First-principles data

Q: What does BEEF-vdW give for monoclinic HgZn3Mg2O6 [C2] (remark: doubtful: the cell and its end members may not have kept one structure)?
A: The energy of mixing from Mg5HgO6 and Zn5HgO6 in the C2/m structure is -2.998 meV/atom.